| formula | space group | system | theory | remark | result |
|---|---|---|---|---|---|
| ordered Mg0.75Zn0.25Se | P-43m | temperature: 300, mass of: Se, mass: 32.0 | Boltzmann equation in r2SCAN, with Se's mass set to 32 | - | Tr(κ_ph)/3 at T = 300 K from the phonon Boltzmann equation at the r2SCAN level, with one atomic species assigned a different mass 13.21 W/(m·K); r2SCAN Boltzmann-transport lattice thermal conductivity κ_l along the best-conducting direction at 300 K after mass substitution on one element 13.21 W/(m·K); minimum over directions of the lattice thermal conductivity κ_l at 300 K from r2SCAN Boltzmann transport with mass substitution on one element 13.21 W/(m·K); κ_L,max/κ_L,min at 300 K (r²SCAN, BTE, mass of one element modified) 1.00; κ_lat (avg., isotopically pure, 300 K, r2SCAN-BTE, mass of one element modified) 13.89 W/(m·K); mean relative phonon linewidth at 300 K (BTE, r2SCAN, one element's mass changed) 0.96 % |
| CaBe2As2 | P-3m1 | temperature: 300, mass of: Be, mass: 24.3 | Boltzmann equation in r2SCAN, with Be's mass set to 24.3 | - | Tr(κ_ph)/3 at T = 300 K from the phonon Boltzmann equation at the r2SCAN level, with one atomic species assigned a different mass 14.04 W/(m·K); r2SCAN Boltzmann-transport lattice thermal conductivity κ_l along the best-conducting direction at 300 K after mass substitution on one element 16.73 W/(m·K); minimum over directions of the lattice thermal conductivity κ_l at 300 K from r2SCAN Boltzmann transport with mass substitution on one element 8.66 W/(m·K); κ_L,max/κ_L,min at 300 K (r²SCAN, BTE, mass of one element modified) 1.93; κ_lat (avg., isotopically pure, 300 K, r2SCAN-BTE, mass of one element modified) 14.17 W/(m·K); mean relative phonon linewidth at 300 K (BTE, r2SCAN, one element's mass changed) 0.72 % |
| orthorhombic SiAs2 | Pbam | temperature: 300, mass of: Si, mass: 72.6 | Boltzmann equation in r2SCAN+rVV10, with Si's mass set to 72.6 | - | Tr(κ_ph)/3 at T = 300 K from the phonon Boltzmann equation at the r2SCAN level, with one atomic species assigned a different mass 14.70 W/(m·K); r2SCAN Boltzmann-transport lattice thermal conductivity κ_l along the best-conducting direction at 300 K after mass substitution on one element 37.14 W/(m·K); minimum over directions of the lattice thermal conductivity κ_l at 300 K from r2SCAN Boltzmann transport with mass substitution on one element 1.65 W/(m·K); κ_L,max/κ_L,min at 300 K (r²SCAN, BTE, mass of one element modified) 22.46; κ_lat (avg., isotopically pure, 300 K, r2SCAN-BTE, mass of one element modified) 14.95 W/(m·K); mean relative phonon linewidth at 300 K (BTE, r2SCAN, one element's mass changed) 0.39 % |
| SrSb | P-62m | temperature: 300, mass of: Sb, mass: 67.7 | Boltzmann equation in r2SCAN, with Sb's mass set to 67.7 | without scattering by electrons | Tr(κ_ph)/3 at T = 300 K from the phonon Boltzmann equation at the r2SCAN level, with one atomic species assigned a different mass 3.33 W/(m·K); r2SCAN Boltzmann-transport lattice thermal conductivity κ_l along the best-conducting direction at 300 K after mass substitution on one element 3.72 W/(m·K); minimum over directions of the lattice thermal conductivity κ_l at 300 K from r2SCAN Boltzmann transport with mass substitution on one element 3.14 W/(m·K); κ_L,max/κ_L,min at 300 K (r²SCAN, BTE, mass of one element modified) 1.19; κ_lat (avg., isotopically pure, 300 K, r2SCAN-BTE, mass of one element modified) 3.34 W/(m·K); κ_L along a at 300 K (BTE, r2SCAN, one element's mass modified) 3.14 W/(m·K) |
| Mg2ZnO3 | P-3m1 | temperature: 300, grain: 20, mass of: Zn, mass: 112.4 | Boltzmann equation in r2SCAN, with Zn's mass set to 112.4 | - | Tr(κ_ph)/3 at T = 300 K from the phonon Boltzmann equation at the r2SCAN level, with one atomic species assigned a different mass 10.67 W/(m·K); r2SCAN Boltzmann-transport lattice thermal conductivity κ_l along the best-conducting direction at 300 K after mass substitution on one element 12.36 W/(m·K); minimum over directions of the lattice thermal conductivity κ_l at 300 K from r2SCAN Boltzmann transport with mass substitution on one element 7.27 W/(m·K); κ_L,max/κ_L,min at 300 K (r²SCAN, BTE, mass of one element modified) 1.70; κ_lat (avg., isotopically pure, 300 K, r2SCAN-BTE, mass of one element modified) 11.14 W/(m·K); mean relative phonon linewidth at 300 K (BTE, r2SCAN, one element's mass changed) 1.87 % |
| UWO5 | P2221 | temperature: 300, mass of: W, mass: 48.0 | Boltzmann equation in r2SCAN, with W's mass set to 48 | without scattering by electrons or spins | Tr(κ_ph)/3 at T = 300 K from the phonon Boltzmann equation at the r2SCAN level, with one atomic species assigned a different mass 8.37 W/(m·K); r2SCAN Boltzmann-transport lattice thermal conductivity κ_l along the best-conducting direction at 300 K after mass substitution on one element 10.25 W/(m·K); minimum over directions of the lattice thermal conductivity κ_l at 300 K from r2SCAN Boltzmann transport with mass substitution on one element 5.91 W/(m·K); κ_L,max/κ_L,min at 300 K (r²SCAN, BTE, mass of one element modified) 1.73; κ_lat (avg., isotopically pure, 300 K, r2SCAN-BTE, mass of one element modified) 8.39 W/(m·K); κ_L along a at 300 K (BTE, r2SCAN, one element's mass modified) 10.25 W/(m·K) |
| ZnBe3Te4 | P-43m | temperature: 300, mass of: Zn, mass: 9.0 | Boltzmann equation in r2SCAN, with Zn's mass set to 9 | - | Tr(κ_ph)/3 at T = 300 K from the phonon Boltzmann equation at the r2SCAN level, with one atomic species assigned a different mass 39.12 W/(m·K); r2SCAN Boltzmann-transport lattice thermal conductivity κ_l along the best-conducting direction at 300 K after mass substitution on one element 39.12 W/(m·K); minimum over directions of the lattice thermal conductivity κ_l at 300 K from r2SCAN Boltzmann transport with mass substitution on one element 39.12 W/(m·K); κ_L,max/κ_L,min at 300 K (r²SCAN, BTE, mass of one element modified) 1.00; κ_lat (avg., isotopically pure, 300 K, r2SCAN-BTE, mass of one element modified) 52.89 W/(m·K); mean relative phonon linewidth at 300 K (BTE, r2SCAN, one element's mass changed) 0.40 % |
| InAl2P3 | Cc | temperature: 300, mass of: Al, mass: 69.7 | Boltzmann equation in r2SCAN+rVV10, with Al's mass set to 69.7 | - | Tr(κ_ph)/3 at T = 300 K from the phonon Boltzmann equation at the r2SCAN level, with one atomic species assigned a different mass 37.86 W/(m·K); r2SCAN Boltzmann-transport lattice thermal conductivity κ_l along the best-conducting direction at 300 K after mass substitution on one element 40.44 W/(m·K); minimum over directions of the lattice thermal conductivity κ_l at 300 K from r2SCAN Boltzmann transport with mass substitution on one element 36.03 W/(m·K); κ_L,max/κ_L,min at 300 K (r²SCAN, BTE, mass of one element modified) 1.12; κ_lat (avg., isotopically pure, 300 K, r2SCAN-BTE, mass of one element modified) 38.04 W/(m·K); mean relative phonon linewidth at 300 K (BTE, r2SCAN, one element's mass changed) 0.39 % |
| tetragonal zirconium oxysulfide | P4/nmm | temperature: 300, grain: 20, mass of: S, mass: 16.0 | Boltzmann equation in r2SCAN, with S's mass set to 16 | - | Tr(κ_ph)/3 at T = 300 K from the phonon Boltzmann equation at the r2SCAN level, with one atomic species assigned a different mass 17.89 W/(m·K); r2SCAN Boltzmann-transport lattice thermal conductivity κ_l along the best-conducting direction at 300 K after mass substitution on one element 20.43 W/(m·K); minimum over directions of the lattice thermal conductivity κ_l at 300 K from r2SCAN Boltzmann transport with mass substitution on one element 12.82 W/(m·K); κ_L,max/κ_L,min at 300 K (r²SCAN, BTE, mass of one element modified) 1.59; κ_lat (avg., isotopically pure, 300 K, r2SCAN-BTE, mass of one element modified) 18.25 W/(m·K); mean relative phonon linewidth at 300 K (BTE, r2SCAN, one element's mass changed) 1.07 % |
| tin(IV) sulfate (Sn(SO4)2) | C2/c | temperature: 300, mass of: Sn, mass: 72.6 | Boltzmann equation in r2SCAN+rVV10, with Sn's mass set to 72.6 | - | Tr(κ_ph)/3 at T = 300 K from the phonon Boltzmann equation at the r2SCAN level, with one atomic species assigned a different mass 1.70 W/(m·K); r2SCAN Boltzmann-transport lattice thermal conductivity κ_l along the best-conducting direction at 300 K after mass substitution on one element 3.32 W/(m·K); minimum over directions of the lattice thermal conductivity κ_l at 300 K from r2SCAN Boltzmann transport with mass substitution on one element 0.80 W/(m·K); κ_L,max/κ_L,min at 300 K (r²SCAN, BTE, mass of one element modified) 4.15; κ_lat (avg., isotopically pure, 300 K, r2SCAN-BTE, mass of one element modified) 1.70 W/(m·K); mean relative phonon linewidth at 300 K (BTE, r2SCAN, one element's mass changed) 3.60 % |
| NaGeSbO5 | C2/c | temperature: 300, mass of: Na, mass: 4.0 | Boltzmann equation in r2SCAN+rVV10, with Na's mass set to 4 | - | Tr(κ_ph)/3 at T = 300 K from the phonon Boltzmann equation at the r2SCAN level, with one atomic species assigned a different mass 5.74 W/(m·K); r2SCAN Boltzmann-transport lattice thermal conductivity κ_l along the best-conducting direction at 300 K after mass substitution on one element 7.94 W/(m·K); minimum over directions of the lattice thermal conductivity κ_l at 300 K from r2SCAN Boltzmann transport with mass substitution on one element 4.23 W/(m·K); κ_L,max/κ_L,min at 300 K (r²SCAN, BTE, mass of one element modified) 1.88; κ_lat (avg., isotopically pure, 300 K, r2SCAN-BTE, mass of one element modified) 5.76 W/(m·K); mean relative phonon linewidth at 300 K (BTE, r2SCAN, one element's mass changed) 2.92 % |
| PbAu2F8 | P-1 | temperature: 300, mass of: Pb, mass: 118.7 | Boltzmann equation in r2SCAN+rVV10, with Pb's mass set to 118.7 | - | Tr(κ_ph)/3 at T = 300 K from the phonon Boltzmann equation at the r2SCAN level, with one atomic species assigned a different mass 2.16 W/(m·K); r2SCAN Boltzmann-transport lattice thermal conductivity κ_l along the best-conducting direction at 300 K after mass substitution on one element 3.51 W/(m·K); minimum over directions of the lattice thermal conductivity κ_l at 300 K from r2SCAN Boltzmann transport with mass substitution on one element 1.05 W/(m·K); κ_L,max/κ_L,min at 300 K (r²SCAN, BTE, mass of one element modified) 3.35; κ_lat (avg., isotopically pure, 300 K, r2SCAN-BTE, mass of one element modified) 2.16 W/(m·K); mean relative phonon linewidth at 300 K (BTE, r2SCAN, one element's mass changed) 4.23 % |